First-principles data

* Mg6AsPN2 [R32]: r²SCAN+rVV10 volume 14.6 Å^3/atom
* Nd3SiN3 [P21/m]: r²SCAN volume 16.9 Å^3/atom